ScBiO<sub>4</sub> (P2/c), (101) facet by HSE06, as a correction to r²SCAN+rVV10 (remark: about 1.5 eV less on a face of like energy) → HSE06-calculated ionization energy (IE) 8.07 eV, electron affinity χ of the lowest-energy surface calculated with HSE06 5.15 eV
chalcopyrite CdSiAs2 (I-42d) by hybrid DFT (HSE06) → computed direct band gap 1.51 eV, computed E<sub>gap</sub> with SO coupling 1.47 eV; vs experiment: band gap 1.55 eV (chalcopyrite, at Γ), band gap 1.6 eV (chalcopyrite, 298 K)
AgLaSi<sub>2</sub> (Cmcm), (021) facet by DFT-PBEsol → γ<sub>surf</sub> 1.19 J/m^2
Nb<sub>8</sub>Ca<sub>8</sub>O<sub>24</sub>N (Pm), ISPIN = 1 by DFT (r2SCAN) → E<sub>form</sub> -3.01 eV per atom
MgZnSn2As4 (I-4) by evGW0 → computed E<sub>g</sub> 1.11 eV
HgAg<sub>2</sub>GeTe<sub>2</sub>S<sub>2</sub> (Fmm2), (111) facet by r²SCAN+rVV10 → γ<sub>surf</sub> 0.33 J/m^2
ζ′-GaAg<sub>2</sub> by MS2 → volume per atom 16.3 Å3/atom
Ca2AgAu2 (Immm) by DFT (r2SCAN) → computed E<sub>g</sub> 0.00 eV
Zr<sub>6</sub>Hf<sub>3</sub>O (Cmc2<sub>1</sub>) by DFT (r2SCAN) → volume per atom 21.1 Å3/atom
TiPd2Cu (Pmmn), (121) surface by DFT (r2SCAN) → vacuum work function 4.51 eV
AlW<sub>2</sub>Si<sub>3</sub> (P3<sub>1</sub>12) by r²SCAN+rVV10 → modulus of rigidity 165 GPa, Young's modulus of elasticity 399 GPa
Ti<sub>5</sub>Zn<sub>4</sub>PbO<sub>16</sub> (Cm) by r²SCANh → magnetic moment 0.00 Bohr magnetons per atom
Mg<sub>4</sub>Sb<sub>2</sub>O<sub>9</sub> (P-1) by DFT (r2SCAN) → computed E<sub>g</sub> 3.11 eV
KSn2Br5 (I4/mcm), ion: Br, by: vacancy, directions: 1 by a search for hops corrected in HSE06 (with a learned potential, which alone relaxed some or all structures) (remark: here with no correction for the supercell's size) → HSE06 migration energy for vacancy-mediated Br diffusion along the most favorable pathway 0.218 eV
tetragonal spinel Cu<sub>2</sub>GeO<sub>4</sub> by DFT (r2SCAN) (remark: the crystal is unstable) → energy cost of O<sub>2</sub> loss 2.79 eV per molecule
GaCu<sub>2</sub>BSe<sub>4</sub> (I-4) by DFT (r2SCAN) → theoretical density 5.64 g cm⁻³, formation energy with respect to competing phases 37 meV per atom, cohesive energy 3.73 eV per atom
Y-124 (Cu<sub>4</sub>YBa<sub>2</sub>O<sub>8</sub>) by DFT (r2SCAN) → theoretical density 6.15 g cm⁻³, formation energy with respect to competing phases -9 meV per atom, cohesive energy 5.00 eV per atom, electronic DOS g(E<sub>F</sub>) 0.15 per eV per atom; vs experiment: density 6.1 g/cm³
CuNaTe (P6<sub>3</sub>/mmc) by r²SCAN+rVV10 → computed E<sub>g</sub> 1.15 eV
In<sub>2</sub>SbSe (P4/mmm) by DFT (r2SCAN) → magnetic moment 0.00 Bohr magnetons per atom
β-GaS (P6<sub>3</sub>/mmc), interstitial Cl (Cl<sub>i</sub>) by the study of a defect in DD-RSH-CAM (with r²SCAN+rVV10's lattice and size correction) → DD-RSH-CAM donor ionization energy 1.00 eV, DD-RSH-CAM acceptor transition level of the defect relative to the valence band maximum 2.69 eV, deepest defect level from the nearest band edge (DD-RSH-CAM) 1.00 eV
Rh<sub>6</sub>Sc<sub>2</sub>P (Fm-3m), interstitial F (F<sub>i</sub>) by DFT-PBEsol → binding energy of an extra fluorine atom to the host lattice 0.62 eV, change in cell volume induced by one extra fluorine atom 8.8 Å^3, change in the cell's net magnetic moment due to a single fluorine interstitial 0.00 Bohr magnetons
Rb3Nb(O2)4 (I-42m) by DFT (r2SCAN) → modulus of rigidity 16 GPa, Young's modulus of elasticity 41 GPa
Zr<sub>2</sub>Hf<sub>3</sub>Si<sub>4</sub> (P4<sub>1</sub>2<sub>1</sub>2) by DFT (r2SCAN) → theoretical density 8.53 g cm⁻³, formation energy with respect to competing phases -14 meV per atom, cohesive energy 6.38 eV per atom, electronic DOS g(E<sub>F</sub>) 0.53 per eV per atom
Sr<sub>2</sub>SiS<sub>4</sub> (P2<sub>1</sub>/m), (10-1) facet by DFT (r2SCAN) → γ<sub>surf</sub> 0.32 J/m^2